Calculated properties

rev-vdW-DF2//r2SCAN+rVV10 predicts that the reaction ZrCl4 → ZrCl3* + Cl* at a full inhibitor layer of (dimethylamino)trimethylsilane (bound by SiMe3(NMe2) → SiC5H14N* + ½ H2; 2.0 per nm²) on bare W(110) slab (surface cell area 1.48 nm²) (remark: not checked against measurements; a higher saddle may lie on the way; an unconfirmed saddle; the inhibitors move aside, over an unknown barrier) has an apparent activation energy relative to the separated reactants of -1.23 eV and an activation barrier from the adsorbed state of 0.23 eV.
rev-vdW-DF2//r2SCAN+rVV10 predicts that the reaction [C2H3O2]* + RuCpEt(CO)2 → [C2H3O2]Ru(C5H5)Et(CO)* + CO (RuCpEt(CO)2 = dicarbonyl(cyclopentadienyl)(ethyl)ruthenium) at a full inhibitor layer of acetic acid (bound by AcOH → C2H3O2* + ½ H2; 7.6 per nm²), less one molecule per cell, on bare Ru(0001) slab (surface cell area 1.57 nm²) (remark: not checked against measurements; from a constrained structure, not a true saddle) has an apparent activation energy relative to the separated reactants of 2.54 eV and an activation barrier from the adsorbed state of 2.97 eV.
rev-vdW-DF2//r2SCAN+rVV10 gives the reaction O-H* + RuCp2 → O-Ru(C5H5)* + CpH (RuCp2 = bis(cyclopentadienyl)ruthenium) at a full inhibitor layer of trimethoxy(propyl)silane (bound by Si(nPr)(OMe)3 + H* → SiC5H13O2* + CH4O; 2.8 per nm²), less one molecule per cell, on amorphous SiO2 with 4.1 OH/nm² (surface cell area 1.45 nm²) (remark: not checked against measurements; one patch of a glass that a learned potential made; the slab has a lower form) an apparent activation energy relative to the separated reactants of 1.92 eV, an activation barrier from the adsorbed state of 2.58 eV, a shift of the transition-state energy by the inhibitor, inhibited less uninhibited surface, each at its best site of 1.28 eV, a reaction energy with the products still adsorbed, referenced to the separated reactants of 1.11 eV and an E(separated products) − E(separated reactants) of 2.03 eV.
HSE06-D3(BJ)//r2SCAN+rVV10 gives the reaction MoF6 → MoF5* + F* on bare amorphous Al2O3 surface (surface cell area 1.11 nm²) (remark: r2SCAN+rVV10 missed its lab check on barriers; a higher saddle may lie on the way; one patch of a glass that a learned potential made) an apparent activation energy relative to the separated reactants of -2.39 eV.
HSE06-D3(BJ)//r2SCAN+rVV10 predicts that the reaction [C4H10O3P]H* + Ru(EtCp)2 → [C4H10O3P]Ru(EtCp)* + EtCpH (Ru(EtCp)2 = bis(ethylcyclopentadienyl)ruthenium) at a full inhibitor layer of butylphosphonic acid (bound by BuPO3H2 + OH* → PC4H10O3* + H2O; 3.3 per nm²) on amorphous HfO2 with 6.7 OH/nm² (surface cell area 1.19 nm²) (remark: not checked against measurements; from a constrained structure, not a true saddle; one patch of a glass that a learned potential made) has an apparent activation energy relative to the separated reactants of 2.23 eV and an activation barrier from the adsorbed state of 3.02 eV.
HSE06-D3(BJ)//r2SCAN+rVV10 with a CCSD(T) cluster correction predicts that the etch step (*N)2(*NH)Si(SH) + HF(g) + H2O(g) → (*N)2(*NH)SiF + H2O(g) + H2S(g) (HF replacing SH, with H2O as the proton's relay) on β-Si3N4(0001) slab capped with 6.0 NH2/nm² and 6.0 NH/nm² (cell area 1.50 nm²) (remark: r2SCAN+rVV10 missed its lab check on barriers; a barrierless path may exist; a higher saddle may lie on the way) has an ETS (relative to separated reactants) of 0.87 eV and a transition-state energy relative to the adsorbed products of 2.34 eV.